DFT results

Sc2NiSi (Fm-3m), (110) surface, no spin | r²SCAN+rVV10 | surface energy σ 1.36 J m⁻²
MgRu₂Sb(1 1 1) surface (Fm3̄m) | r²SCAN+rVV10 | surface energy σ 2.24 J m⁻²
Mg7HgZn4O12 (P3m1), (01-12) surface | r²SCAN | surface energy σ 1.31 J m⁻²
sigma-phase Ta₁₁Al₄(1 0 1) surface | r²SCAN | surface energy σ 2.51 J m⁻²